Calculated properties

We ran r²SCAN on Ta5Mo4Fe (P4/mmm) and found that its unsigned on-site spin magnetic moment (Fe, w/ SOC) is 1.81 μB.

We ran r²SCAN+rVV10 on orthorhombic K1 Np1 Pd1 Se3 (Cmcm, orthorhombic) and found that its mean energy of the filled neptunium 5f states measured from the Fermi level is -0.92 eV, its Se 4p electron count per atom (filled states) is 4.5 and its mean energy of the filled selenium 4p states measured from the Fermi level is -2.71 eV.

We ran r²SCAN+rVV10 on InGaSe3 (C2/m) and found that its atomic volume is 26 A^3/atom.

We ran r²SCAN on orthorhombic Al4 Ir1 Ni1 Sr2 (Amm2, orthorhombic) and found that its Ni 3d electron count per atom (filled states) is 9.0, its mean energy of the filled nickel 3d states measured from the Fermi level is -1.93 eV, its Ir 5d electron count per atom (filled states) is 8.4, its mean energy of the filled iridium 5d states measured from the Fermi level is -2.82 eV, its Al 3p electron count per atom (filled states) is 2.5 and its mean energy of the filled aluminum 3p states measured from the Fermi level is -2.78 eV.

We ran r²SCAN+U on rhombohedral K2 O12 Pu3 Tl1 (R-3m, rhombohedral) and found that its onset of opposite-spin states below the top of the valence band is 0.06 eV and its fully spin-polarised energy range at the bottom of the conduction band is 0.11 eV.

We ran r²SCAN on cubic Ag2 Au1 Pd1 (F-43m, cubic) and found that its small-sphere absorption in water over the 400–700 nm range is 25 μm²/μm³ and its small-sphere absorption in water over the 700–1350 nm range is 5.4 μm²/μm³.

When rhombohedral Bi1 Ca2 Ir1 O6 (R-3, rhombohedral) is calculated with r²SCAN, the atomic volume is 14 A^3/atom.

When rhombohedral C1 Mg2 Sc2 (R-3m, rhombohedral) is calculated with r²SCAN, the mean Bader basin volume V_Bader of Sc is 12.6 Å³, the mean Bader basin volume V_Bader of Mg is 28.6 Å³ and the mean Bader basin volume V_Bader of C is 18.2 Å³.

We ran r²SCAN on CaYMg (P4/nmm) and found that its mean Bader basin volume V_Bader of Ca is 24.9 Å³, its mean Bader basin volume V_Bader of Y is 27.0 Å³ and its mean Bader basin volume V_Bader of Mg is 44.6 Å³.

We ran r²SCAN on orthorhombic Ge1 Sc3 Se2 (Immm, orthorhombic) and found that its Se 4p electron count per atom (filled states) is 4.8 and its mean energy of the filled selenium 4p states measured from the Fermi level is -4.88 eV.

We ran r²SCAN on tetragonal Ga1 Mn1 Pd2 (I4/mmm, tetragonal) and found that its Pd 4d electron count per atom (filled states) is 9.3, its mean energy of the filled palladium 4d states measured from the Fermi level is -3.66 eV, its Mn 3d electron count per atom (filled states) is 5.4, its mean energy of the filled manganese 3d states measured from the Fermi level is -3.42 eV, its Ga 4s electron count per atom (filled states) is 1.2 and its mean energy of the filled gallium 4s states measured from the Fermi level is -7.26 eV.

When monoclinic As1 Fe2 Se3 (Pm, monoclinic) is calculated with r²SCAN, the plasma frequency is 1.00 eV, the root-mean-square Fermi velocity is 3.22 ×10⁵ m/s, the ρλ is 169 ×10⁻¹⁶ Ω m², the minimum plasma energy ħω_p is 0.54 eV, the maximum plasma frequency is 1.48 eV and the resistivity × MFP along the best axis is 88.7 ×10⁻¹⁶ Ω m².